At the DFT (r2SCAN) level, Rb2DyCuSe3 in P6_3/mmc shows a mean atomic volume of 28.6 Å3/atom.

According to r²SCAN+U, BeMoO4 in C2221 has a mean atomic volume of 19.3 Å3/atom.